First-principles data

| Formula | Space group | Case | Method | Theoretical band-gap energy [eV] |
|---|---|---|---|---|
| Ca3Y2Si3O12 | No. 142 | - | r2SCAN | 3.80 |
| Rb2YHfO3N | No. 64 | - | HSE06 | 3.61 |
| CdZnAsCl | No. 33 | - | HSE06 | 1.96 |
| CsInW2O8 | No. 164 | - | r2SCAN | 5.30 |
| Ba2Sc2O5 | No. 46 | - | PBE0 | 5.03 |
| RbNaSnGeO5 | No. 14 | - | r2SCANh | 3.73 |
| Pb8Tc2O11 | No. 126 | - | HSE06 | 0.98 |
| LiHfCu4 | No. 216 | - | r2SCAN | 0.00 |
| Sr2InAlO5 | Ima2 | - | HSE06 | 3.39 |
| LiAg2SbS4 | No. 82 | - | HSE06 | 1.85 |
| Bi5GaSi6O21 | P1 | - | B3LYP | 5.01 |
| Be4Te3Se | I-42m | - | HSE06 | 2.74 |
| Ge2AsS2 | C2/m | - | vdW-DF-cx | 0.00 |
| TiWS | P4/nmm | no spin | vdW-DF3-opt2 | 0.00 |
| Sr16CuHf15O45F3 | No. 146 | - | HSE06 | 3.46 |
| Ti4In2C3 | P63/mmc | - | r2SCAN+rVV10 | 0.00 |
| HfSiTe4 | No. 36 | - | vdW-DF-cx | 0.22 |
| RbY2Sc2Hf2B10O2 | No. 187 | - | r2SCAN | 0.00 |
| Na2LaNiAl21O35 | No. 2 | - | r2SCAN | 3.26 |
| LiHg2AlO4 | No. 13 | - | HSE06 | 3.19 |
| Sr5In | No. 62 | - | r2SCAN | 0.00 |
| Cu2ReCl6 | No. 148 | - | HSE06 | 2.14 |
| Mn4GaSe8 | No. 216 | - | r2SCAN+rVV10 | 0.00 |
| GdLu2H3O3 | No. 174 | - | HSE06 | 4.62 |